First-principles data

formula; symmetry; case; functional; result
HfNb3Zn4; I4/mmm; -; hybrid DFT (HSE06); "density of states within about 0.2 eV of the Fermi energy 0.381 states/eV per atom; arithmetic mean of the Voigt and Reuss shear moduli 69.92 GPa; E_VRH 179.7 GPa; C11 229.6 GPa; C12 96.29 GPa; C13 104.8 GPa"
Y4RuZn3; P4/mmm; on the lattice of Y4RuCu3; DFT-PBEsol; density of states within about 0.2 eV of the Fermi energy 0.866 states/eV per atom